{"formula": "O-substituted SiGe (F-43m, Si-site dopant fraction 6.25%, dopant concentration 1.5×10²¹ cm⁻³)", "case": "ordered alloy, periodic array of neutral dopants, at the undoped r2SCAN lattice, site symmetry mm2", "xc": "DFT-r2SCAN", "remark": "not checked against measurements; the host is distorted throughout the cell; another form is close in energy, and other methods may prefer it", "average distance from O to its nearest neighbors [angstrom]": 2.353, "shortest distance from O to an atom in its first coordination shell [angstrom]": 1.882, "longest O nearest-neighbor bond length [angstrom]": 2.825, "shift of O away from its nominal lattice site [angstrom]": 0.79, "average bond length of the replaced host atom before doping [angstrom]": 2.402, "average relative lattice constant change expected on relaxing the supercell [%]": -0.531}